DFT results

| compound | space group | system | theory | remark | result |
|---|---|---|---|---|---|
| Li2SnTeO6 | Pnn2 | (010) surface | band alignment in G0W0 (on r²SCAN's bands) | - | G₀W₀ ionisation potential (IP) 9.72 eV; G0W0 electron affinity of the most stable surface 4.60 eV |
| Li6TeS2 | Immm | (101) facet | G₀W₀@r²SCAN, with the vacuum from r²SCAN | - | G₀W₀ ionisation potential (IP) 5.55 eV; G0W0 electron affinity 1.23 eV |
| V2W2O11 | P-1 | (10-1) facet | band alignment in G0W0 (on r²SCAN's bands) | a learned potential puts a cut that couldn't be used 0.18 J/m² lower | G₀W₀ ionisation potential (IP) 8.92 eV; G0W0 electron affinity of the most stable surface 6.55 eV |
| CdZn3P8 | C2 | (001) facet | band alignment in G0W0 (on r²SCAN's bands) | - | G₀W₀ ionisation potential (IP) 5.26 eV; G0W0 electron affinity of the most stable surface 3.17 eV |
| Cs2NaGaAs2 | Ibam | (010) facet | band alignment in G0W0 (on r²SCAN's bands) | - | G₀W₀ ionisation potential (IP) 2.37 eV; G0W0 electron affinity 0.21 eV |
| GeAs2O7 | C2 | (100) facet | band alignment in G0W0 (on r²SCAN's bands) | - | G₀W₀ ionisation potential (IP) 11.85 eV; G0W0 electron affinity of the most stable surface 6.31 eV |
| TlGa2(BO3)3 | P-3c1 | (10-14) facet | band alignment in G0W0 (on r²SCAN's bands) | - | G₀W₀ ionisation potential (IP) 9.30 eV; G0W0 electron affinity of the most stable surface 4.59 eV |
| anti-CdCl2-type Cs2O | R-3m | (0001) surface | band alignment in G0W0 (on r²SCAN's bands) | - | G₀W₀ ionisation potential (IP) 2.49 eV |
| SrNdGaO4 | Pna2_1 | (100) facet, against: CdTe | band alignment in G0W0 (on r²SCAN's bands) | 4f levels left out | G₀W₀ ionisation potential (IP) 5.98 eV; G0W0 electron affinity -0.13 eV; electron injection barrier from CdTe at the most stable face (G0W0) 4.62 eV; Ev(CdTe) − Ev (G0W0, lowest-energy facet) -0.32 eV; minimum carrier injection barrier from CdTe in G0W0 -0.32 eV |
| CsNdTe2 | R-3m | (10-14) facet | band alignment in G0W0 (on r²SCAN's bands) | 4f levels left out | G₀W₀ ionisation potential (IP) 5.36 eV; G0W0 electron affinity of the most stable surface 2.86 eV |
| CaCdGe2N4 | I-4 | (110) facet, against: water | band alignment in G0W0 (on r²SCAN's bands) | from the mean of two faces 1.3 eV apart | G₀W₀ ionisation potential (IP) 6.29 eV; G0W0 electron affinity 3.47 eV; G₀W₀ band-edge margin for HER at pH 7 0.55 eV; OER overpotential χ(O₂) supplied by the G₀W₀ valence band edge at pH 7 1.03 eV; limiting overpotential available for splitting neutral water at the most stable facet from one-shot GW 0.55 eV |
| HgBeO2 | P-1 | (001) facet | band alignment in G0W0 (on r²SCAN's bands) | - | G₀W₀ ionisation potential (IP) 7.72 eV; G0W0 electron affinity of the most stable surface 5.06 eV |
| TiSnO2F4 | P-1 | (001) facet | band alignment in G0W0 (on r²SCAN's bands) | - | G₀W₀ ionisation potential (IP) 11.44 eV; G0W0 electron affinity of the most stable surface 5.16 eV |
| Ti12GeW2O32 | C2 | (001) facet | band alignment in G0W0 (on r²SCAN's bands) | about 0.5 eV more on a face of like energy; a learned potential puts a cut that couldn't be used 0.15 J/m² lower | G₀W₀ ionisation potential (IP) 8.16 eV; G0W0 electron affinity of the most stable surface 4.22 eV |
| Na2BiTaO6 | P2_1/c | (010) facet | band alignment in G0W0 (on r²SCAN's bands) | - | G₀W₀ ionisation potential (IP) 7.65 eV; G0W0 electron affinity of the most stable surface 4.59 eV |
| ScSbO4 | P2/c | (102) facet | band alignment in G0W0 (on r²SCAN's bands) | - | G₀W₀ ionisation potential (IP) 9.28 eV; G0W0 electron affinity of the most stable surface 4.70 eV |
| CsSi3BP4 | C2/m | (001) facet | band alignment in G0W0 (on r²SCAN's bands) | - | G₀W₀ ionisation potential (IP) 2.33 eV; G0W0 electron affinity of the most stable surface -0.04 eV |
| Pb4Zr3TiO12 | Pm | (010) surface | band alignment in G0W0 (on r²SCAN's bands) | from the mean of two faces 1.9 eV apart | G₀W₀ ionisation potential (IP) 7.02 eV; G0W0 electron affinity of the most stable surface 2.82 eV |
| Hg2(SO4)F2 | C2/c | (20-1) surface | band alignment in G0W0 (on r²SCAN's bands) | - | G₀W₀ ionisation potential (IP) 9.17 eV; G0W0 electron affinity 5.89 eV |
| LiGaAlSbO6 | Pna21 | (010) surface | G₀W₀@r²SCAN, with the vacuum from r²SCAN | - | G₀W₀ ionisation potential (IP) 9.53 eV; G0W0 electron affinity 4.26 eV |
| Hg3Cd4O6(OH)Cl | P2_1/c | (001) facet | band alignment in G0W0 (on r²SCAN's bands) | the crystal distorts in a learned potential | G₀W₀ ionisation potential (IP) 7.46 eV; G0W0 electron affinity of the most stable surface 5.05 eV |
| CsDyO2 | P6_3/mmc | (0001) facet | G₀W₀@r²SCAN, with the vacuum from r²SCAN | 4f levels left out | G₀W₀ ionisation potential (IP) 3.13 eV; G0W0 electron affinity -1.77 eV |
| BaBON | R3c | (11-20) facet | G₀W₀@r²SCAN, with the vacuum from r²SCAN | a learned potential puts a cut that couldn't be used 0.08 J/m² lower | G₀W₀ ionisation potential (IP) 3.43 eV; G0W0 electron affinity -1.38 eV |
| BaSr(O2)2 | C2/m | (11-2) facet | band alignment in G0W0 (on r²SCAN's bands) | - | G₀W₀ ionisation potential (IP) 5.30 eV; G0W0 electron affinity 0.10 eV |